Al2AsSb (P3m1), (11-20) surface, 10.4 Å film
functional: MS2
IP: 5.23 eV

Fe2CoNi (P4/mmm)
functional: PET-OMat-S (machine-learned potential)
G_VRH: 57.27 GPa
Young's modulus (Voigt–Reuss–Hill average): 152.7 GPa
C11: 263.3 GPa
C12: 43.78 GPa
C13: 138.1 GPa
C33: 211.0 GPa

Hf3ZrSe8 (C2/m), sheet, 2 layers
functional: HSE06@PBE
calculated minimum direct band gap: 1.342 eV

(001) B20 NiSi surface (P213), t_film = 4.5 Å
functional: DFT (PBEsol)
electron work function: 4.76 eV
measured: NiSi (Pnma): work function = 4.82 eV

WZrCB (R3m)
functional: DFT (PBE)
mean density of states in a window of roughly ±0.4 eV centred on EF: 0.372 states/eV per atom

thulium cadmium mercury sulfide Tm4CdHgS8 (F-43m)
functional: DFT-LDA
E_form: -1.49 eV per atom

InGaAl2O6 (R3), neutral O interstitial, 40-atom cell
functional: DFT (PBE)
calculated widest gap in the density of states around EF: 2.938 eV
calculated E_LUMO − E_HOMO: 2.938 eV

Rh-Al compound RhAl3 (P4/mmm), (110) surface plane, t_film = 4.0 Å
functional: DFT-LDA
remark: doubtful: it includes the strain energy of another functional's geometry
surface energy γ: 1.67 J m⁻²